Computed values

Ta5Ru6Cu (Immm), neutral H interstitial, 24-atom cell, from the pure elements; DFT-r2SCAN; formation energy 0.57 eV
Mg₂WPd₉ intermetallic (#123), W(Mg)⁰ defect, relative to the pure elements, supercell of 48 atoms; r2SCAN-L (remark: doubtful: it includes the strain energy of another functional's geometry); formation energy 1.25 eV